Within HSE06, La on Ga's site in ZnInGaO4 (R3m) is found to have a ZPL of the conduction-band-to-defect transition (initial charge state +1) of 2.75 eV, a reorganisation energy λ for electron capture by a centre of charge +1 of 1.52 eV, an average phonon energy ⟨ħω⟩ for electron trapping at a defect of charge +1 of 38 meV, a lower limit of the Huang-Rhys parameter for electron capture at q = +1 of 39.8, a classical CC-diagram barrier to nonradiative electron trapping by a defect of charge +1 of 0.25 eV and a free-to-bound emission peak (radiative electron capture, initial q = +1) of 1.22 eV.
Within DD-RSH-CAM, Co at the B position in zinc-blende boron nitride (remark: this method missed its lab check on levels) is found to have a ZPL of the conduction-band-to-defect transition (initial charge state 0) of 4.15 eV, a reorganisation energy λ for electron capture by a centre of charge 0 of 0.44 eV, an average phonon energy ⟨ħω⟩ for electron trapping at a defect of charge 0 of 141 meV, a lower limit of the Huang-Rhys parameter for electron capture at q = 0 of 3.1, a classical CC-diagram barrier to nonradiative electron trapping by a defect of charge 0 of 7.86 eV and a free-to-bound emission peak (radiative electron capture, initial q = 0) of 3.72 eV.
Be at the Cu position in cuprite (red copper oxide) was studied in HSE06 (remark: this method missed its lab check on levels), where its ZPL for capture of a valence-band hole (initial charge state 0) equals 1.66 eV, its Franck–Condon shift for hole capture at charge 0 equals 0.25 eV, its average phonon energy ⟨ħω⟩ for hole trapping at a defect of charge 0 equals 54 meV, its classical barrier ΔEb for non-radiative hole capture in the 0 charge state equals 2.00 eV, its emission maximum assuming radiative hole capture by a center of charge 0 equals 1.41 eV and its photoluminescence linewidth at 300 K for recombination of a valence-band hole with the defect in charge state 0 equals 0.31 eV.
Within r2SCAN with HSE06 band edges, a Co interstitial defect in tetraboron carbide (Cm) (remark: a lower state may be missing) is found to have a ZPL of the conduction-band-to-defect transition (initial charge state +1) of 2.22 eV, a reorganisation energy λ for electron capture by a centre of charge +1 of 0.34 eV, an average phonon energy ⟨ħω⟩ for electron trapping at a defect of charge +1 of 73 meV, a lower limit of the Huang-Rhys parameter for electron capture at q = +1 of 4.6, a classical CC-diagram barrier to nonradiative electron trapping by a defect of charge +1 of 2.64 eV and a full width at half maximum of the emission band at 300 K for electron capture at charge +1 of 0.39 eV.
Within HSE06, P at the Mo position in 2H-molybdenum(IV) selenide (P6₃/mmc) (remark: a charge may not be stable; this method missed its lab check on levels) is found to have a ZPL of the conduction-band-to-defect transition (initial charge state 0) of 0.95 eV, a reorganisation energy λ for electron capture by a centre of charge 0 of 0.05 eV, a free-to-bound emission peak (radiative electron capture, initial q = 0) of 0.90 eV and a full width at half maximum of the emission band at 300 K for electron capture at charge 0 of 0.12 eV.
Ga at the Zr position in ordered Hf₀.₅Zr₀.₅O₂ (P1̄) (ordered alloy) was studied in r2SCAN with HSE06 band edges + a polaron self-interaction correction (remark: a charge may not be stable; this method missed its lab check on levels), where its ZPL of the conduction-band-to-defect transition (initial charge state 0) equals 4.33 eV, its reorganisation energy λ for electron capture by a centre of charge 0 equals 1.24 eV, its average phonon energy ⟨ħω⟩ for electron trapping at a defect of charge 0 equals 47 meV, its lower limit of the Huang-Rhys parameter for electron capture at q = 0 equals 26.1, its classical CC-diagram barrier to nonradiative electron trapping by a defect of charge 0 equals 1.94 eV and its full width at half maximum of the emission band at 300 K for electron capture at charge 0 equals 0.67 eV.
Within DD-RSH-CAM, interstitial W in cubic Y2O3 (Ia-3) (remark: a lower state may be missing; this method missed its lab check on levels) is found to have a ZPL of the conduction-band-to-defect transition (initial charge state +4) of 4.04 eV, a reorganisation energy λ for electron capture by a centre of charge +4 of 1.32 eV, an average phonon energy ⟨ħω⟩ for electron trapping at a defect of charge +4 of 62 meV, a lower limit of the Huang-Rhys parameter for electron capture at q = +4 of 21.4, a classical CC-diagram barrier to nonradiative electron trapping by a defect of charge +4 of 1.39 eV and a free-to-bound emission peak (radiative electron capture, initial q = +4) of 2.71 eV.
Ge at the Se position in monoclinic diarsenic triselenide (4e Wyckoff site, 2 As neighbours, mean distance 2.43 Å) was studied in HSE06 (remark: a charge may not be stable), where its ZPL for capture of a valence-band hole (initial charge state -1) equals 1.28 eV, its Franck–Condon shift for hole capture at charge -1 equals 0.81 eV, its average phonon energy ⟨ħω⟩ for hole trapping at a defect of charge -1 equals 8 meV, its lower bound to the Huang-Rhys S factor for hole capture at a centre in charge state -1 equals 101.6 and its classical barrier ΔEb for non-radiative hole capture in the -1 charge state equals 0.07 eV.
A Mg interstitial defect in tetragonal perovskite lead(II) titanate was studied in r2SCAN with HSE06 band edges (remark: a lower state may be missing), where its ZPL for capture of a valence-band hole (initial charge state +1) equals 2.83 eV, its Franck–Condon shift for hole capture at charge +1 equals 1.02 eV, its average phonon energy ⟨ħω⟩ for hole trapping at a defect of charge +1 equals 82 meV, its lower bound to the Huang-Rhys S factor for hole capture at a centre in charge state +1 equals 12.4, its classical barrier ΔEb for non-radiative hole capture in the +1 charge state equals 0.81 eV and its photoluminescence linewidth at 300 K for recombination of a valence-band hole with the defect in charge state +1 equals 0.71 eV.
Interstitial Au in monoclinic HfO2 (P21/c) was studied in DD-RSH-CAM (remark: a lower state may be missing; the carriers may be the host's own; a charge may not be stable; this method missed its lab check on levels), where its ZPL of the conduction-band-to-defect transition (initial charge state +2) equals 3.98 eV, its reorganisation energy λ for electron capture by a centre of charge +2 equals 1.70 eV, its average phonon energy ⟨ħω⟩ for electron trapping at a defect of charge +2 equals 62 meV, its classical CC-diagram barrier to nonradiative electron trapping by a defect of charge +2 equals 0.76 eV, its free-to-bound emission peak (radiative electron capture, initial q = +2) equals 2.28 eV and its full width at half maximum of the emission band at 300 K for electron capture at charge +2 equals 0.84 eV.
Within HSE06, Li at the Mg position in magnesium aluminium oxide spinel (Fd3̄m) (remark: a lower state may be missing; not checked against measurements) is found to have a ZPL of the conduction-band-to-defect transition (initial charge state 0) of 6.23 eV, a reorganisation energy λ for electron capture by a centre of charge 0 of 1.55 eV, an average phonon energy ⟨ħω⟩ for electron trapping at a defect of charge 0 of 77 meV, a lower limit of the Huang-Rhys parameter for electron capture at q = 0 of 20.2, a classical CC-diagram barrier to nonradiative electron trapping by a defect of charge 0 of 3.55 eV and a free-to-bound emission peak (radiative electron capture, initial q = 0) of 4.68 eV.
A W interstitial defect in molybdenite (moly disulfide) (P6₃/mmc) was studied in r2SCAN+rVV10 with HSE06 band edges (remark: a lower state may be missing), where its ZPL of the conduction-band-to-defect transition (initial charge state +2) equals 0.80 eV, its reorganisation energy λ for electron capture by a centre of charge +2 equals 0.04 eV and its full width at half maximum of the emission band at 300 K for electron capture at charge +2 equals 0.11 eV.
Within DD-RSH-CAM, vanadium at the W position in tungstenite (tungsten(IV) sulfide) (P6₃/mmc) (remark: this method missed its lab check on levels) is found to have a ZPL of the conduction-band-to-defect transition (initial charge state 0) of 1.33 eV, a reorganisation energy λ for electron capture by a centre of charge 0 of 0.02 eV, a free-to-bound emission peak (radiative electron capture, initial q = 0) of 1.31 eV and a full width at half maximum of the emission band at 300 K for electron capture at charge 0 of 0.07 eV.
Within r2SCAN with HSE06 band edges, Ru at the Be position in wurtzite beryllium monoxide is found to have a ZPL of the conduction-band-to-defect transition (initial charge state +1) of 5.56 eV, a reorganisation energy λ for electron capture by a centre of charge +1 of 1.20 eV, an average phonon energy ⟨ħω⟩ for electron trapping at a defect of charge +1 of 104 meV, a lower limit of the Huang-Rhys parameter for electron capture at q = +1 of 11.5, a classical CC-diagram barrier to nonradiative electron trapping by a defect of charge +1 of 3.93 eV and a full width at half maximum of the emission band at 300 K for electron capture at charge +1 of 0.85 eV.
Sr at the Ga position in wurtzite gallium mononitride (P6₃mc) was studied in DD-RSH-CAM (remark: this method missed its lab check on levels), where its ZPL of the conduction-band-to-defect transition (initial charge state 0) equals 2.49 eV, its reorganisation energy λ for electron capture by a centre of charge 0 equals 0.70 eV, its average phonon energy ⟨ħω⟩ for electron trapping at a defect of charge 0 equals 53 meV, its lower limit of the Huang-Rhys parameter for electron capture at q = 0 equals 13.2, its classical CC-diagram barrier to nonradiative electron trapping by a defect of charge 0 equals 1.14 eV and its free-to-bound emission peak (radiative electron capture, initial q = 0) equals 1.79 eV.
Co at the Zr position in baddeleyite (zirconium(IV) oxide) was studied in HSE06 (remark: this method missed its lab check on levels), where its ZPL of the conduction-band-to-defect transition (initial charge state -1) equals 3.19 eV, its reorganisation energy λ for electron capture by a centre of charge -1 equals 0.98 eV, its average phonon energy ⟨ħω⟩ for electron trapping at a defect of charge -1 equals 74 meV, its lower limit of the Huang-Rhys parameter for electron capture at q = -1 equals 13.3, its classical CC-diagram barrier to nonradiative electron trapping by a defect of charge -1 equals 1.24 eV and its free-to-bound emission peak (radiative electron capture, initial q = -1) equals 2.21 eV.